We ran PBEsol+U on a (001) slab of NiO4W [P21/c] (7.5-Å-thick slab) and found that its net magnetic moment μ is 0.33 μ_B/atom.

We ran HSEsol on Co2NbTe3 [P21/m] and found that its net magnetic moment μ is 0.49 μ_B/atom.

When the (110) surface of VCrMnGe [F-43m] (4.1 Å film) is calculated with r2SCAN+rVV10 (remark: doubtful), the net magnetic moment μ is 0.97 μ_B/atom.

We ran SOGGA on Fe7V6 [R-3m] (remark: doubtful) and found that its net magnetic moment μ is 0.54 μ_B/atom.

We ran DFT-PBEsol on a (111) slab of CGa2Ti6 [Fm-3m] (4.7-Å-thick slab) and found that its net magnetic moment μ is 0.68 μ_B/atom.

When a (001) slab of cubic GaS8V4 (4.8-Å-thick slab) is calculated with r2SCAN+rVV10, the net magnetic moment μ is 0.39 μ_B/atom.

We ran v2-sregTM on a (110) slab of InTi3 [Fm-3m] (6.9-Å-thick slab) (remark: doubtful: the cell's symmetry or starting geometry may have kept it from a lower structure) and found that its net magnetic moment μ is 0.69 μ_B/atom.

When CoCu3Pt [Cm] is calculated with DFT-PBEsol, the net magnetic moment μ is 0.32 μ_B/atom.

We ran WC on a (110) slab of CuO6V2 [P-1] (12.8-Å-thick slab) and found that its net magnetic moment μ is 0.11 μ_B/atom.

We ran DFT (LDA) on Sc4Co6InGa [P-3m1] (remark: doubtful) and found that its net magnetic moment μ is 0.04 μ_B/atom.

We ran DFT-PBEsol on ScTi2Co3 [P4/mmm] and found that its net magnetic moment μ is 0.00 μ_B/atom.

We ran DFT-r2SCAN on the (101) surface of rutile MoO2 [P42/mnm] (5.2 Å film) and found that its net magnetic moment μ is 0.00 μ_B/atom.

When the (100) surface of ScCoFeGe2 [I-4m2] (7.7 Å film) is calculated with DFT-PBEsol (remark: doubtful), the net magnetic moment μ is 0.12 μ_B/atom.

When Co4Rh [I4/mmm] is calculated with DFT (LDA), the net magnetic moment μ is 1.30 μ_B/atom.

We ran DFT-PBEsol on MnRh2Si [I4/mmm] and found that its net magnetic moment μ is 1.08 μ_B/atom.

When Ce2Mn3FeGe4 [C222] is calculated with DFT-PBEsol, the net magnetic moment μ is 0.69 μ_B/atom.

Experimentally, Mn4N (Pm-3m) has a saturation moment per atom of 0.194 μB. We ran DFT-HSE06 on antiperovskite Mn4N [Pm-3m] and found that its net magnetic moment μ is 3.02 μ_B/atom.

We ran BEEF-vdW on AgCuIr2Ni12 [Cmmm] and found that its net magnetic moment μ is 0.53 μ_B/atom.

We ran DFT-PBEsol on a (001) slab of CrHf2N3 [Immm] (18.4-Å-thick slab) and found that its net magnetic moment μ is 0.45 μ_B/atom.

In experiments on BFe2 (I4/mcm), the saturation moment per atom is 1.28 μB (Al2Cu type, bulk magnetic measurements). We ran DFT-r2SCAN on tetragonal BFe2 [I4/mcm] and found that its net magnetic moment μ is 1.54 μ_B/atom.

We ran DFT-PBEsol on a (11-20) slab of CoCu2Ni [R3m] (7.4-Å-thick slab) and found that its net magnetic moment μ is 0.58 μ_B/atom.

We ran DFT-HSE06 on the (110) surface of Ni3Cu [P4/mmm] (3.5 Å film) (remark: doubtful: the run may have ended in a false, metastable or unconverged electronic or spin state) and found that its net magnetic moment μ is 0.59 μ_B/atom.

We ran DFT-HSE06 on a (11-20) slab of O6Rh2Sr [P-31m] (7.8-Å-thick slab) and found that its net magnetic moment μ is 0.15 μ_B/atom.

When Ni2Pd13 [P-1] is calculated with DFT-HSE06, the net magnetic moment μ is 0.48 μ_B/atom.

When FeCuSb2O6 [R3] is calculated with DFT-HSE06 (remark: doubtful: a reported test of magnetic order or of stability may not show what is said of it), the net magnetic moment μ is 0.50 μ_B/atom.

We ran DD-r2SCANH on RbKMn2Cl6 [Cmmm] and found that its net magnetic moment μ is 1.00 μ_B/atom.

When a (100) film of Au7Pd5 (approximately 13 Å in thickness, {10-12}-oriented in the parent hexagonal frame, nickel in place of the outermost gold) is calculated with DFT-HSE06, the net magnetic moment μ is 0.10 μ_B/atom.

We ran N12 on a (100) slab of Co6Pd [I4/mmm] (6.3-Å-thick slab) and found that its net magnetic moment μ is 1.49 μ_B/atom.

When Fe8Co2Pd4CuNi [I4/mmm] is calculated with N12, the net magnetic moment μ is 1.60 μ_B/atom.

When a (001) slab of Br4Cl2ReTl2 [C2/m] (11.8-Å-thick slab) is calculated with r2SCAN+rVV10 (remark: not the ground state), the net magnetic moment μ is 0.33 μ_B/atom.

When Pd2SnTi2 [R-3m] is calculated with WC, the net magnetic moment μ is 0.33 μ_B/atom.

We ran PBEsol+U on a (11-20) film of CuLa2O6Pd (approximately 8 Å thick) and found that its net magnetic moment μ is 0.05 μ_B/atom.